{"compound": "Ca3VO6", "space_group": "Cmc21", "method": "r2SCAN meta-GGA", "net magnetic moment μ [Bohr magnetons per atom]": 0.00}
{"compound": "SbTeSe3", "space_group": "P-1", "method": "r2SCAN+rVV10", "net magnetic moment μ [Bohr magnetons per atom]": 0.00}
{"compound": "Cd₂ZnSe₂S", "space_group": "Cmc2₁", "method": "HSE06 hybrid DFT", "net magnetic moment μ [Bohr magnetons per atom]": 0.00}
{"compound": "strontium gallium niobium oxide (Sr₂GaNbO₆)", "space_group": "I4/m", "method": "r2SCAN meta-GGA", "net magnetic moment μ [Bohr magnetons per atom]": 0.00}
{"compound": "PdIn", "space_group": "Pm-3m", "method": "r2SCAN meta-GGA", "net magnetic moment μ [Bohr magnetons per atom]": 0.00}
{"compound": "Sr-Rh-Cd compound SrRhCd", "space_group": "P2₁/c", "method": "r2SCAN meta-GGA", "net magnetic moment μ [Bohr magnetons per atom]": 0.00}
{"compound": "fcc La", "space_group": "Fm3̄m", "method": "r2SCAN meta-GGA", "net magnetic moment μ [Bohr magnetons per atom]": 0.00}
{"compound": "Cd₂P₂O₇", "space_group": "P1̄", "method": "r2SCAN+rVV10", "net magnetic moment μ [Bohr magnetons per atom]": 0.00}
{"compound": "zirconium tantalum nitride (ZrTa₃N₆)", "space_group": "P2₁/m", "method": "r2SCAN meta-GGA", "net magnetic moment μ [Bohr magnetons per atom]": 0.00}
{"compound": "LiSi₂P₃", "space_group": "Cc", "method": "r2SCAN+rVV10", "net magnetic moment μ [Bohr magnetons per atom]": 0.00}
{"compound": "Cr₄SiS₈", "space_group": "F4̄3m", "method": "r2SCAN+U", "net magnetic moment μ [Bohr magnetons per atom]": 0.00}
{"compound": "yttrium zinc sulfide (Y₄ZnS₂)", "space_group": "Cmcm", "method": "r2SCAN meta-GGA", "net magnetic moment μ [Bohr magnetons per atom]": 0.00}